First-principles data

At the DFT (r2SCAN) level, Li₂Ta₄O₁₁ [R-3c, No. 167] shows an electronic permittivity by r2SCAN of 4.69.